## tetragonal NaBrF [I4/mmm, #139], under 4.5 GPa pressure
GW (G0W0 from PBE) results
calculated smallest direct gap: 3.552 eV

## ZrTiSi4 [F222], +0.8% biaxial strain in the (010) plane
GGA-PBE results
density of states within about 0.2 eV of the Fermi level: 0.360 states/eV per atom
energy relative to the unstrained cell: 2.445 meV/atom
mean in-plane stress, positive in tension: 3.091 GPa

## rhombohedral CdTiBi2 [R-3m, #166]
GGA-PBE results
lowest optical phonon at the zone centre (negative if imaginary): 41.18 cm⁻¹

## BaVSe3 [P63/mmc], no spin
DFT-LDA results
calculated band gap: 0.0 eV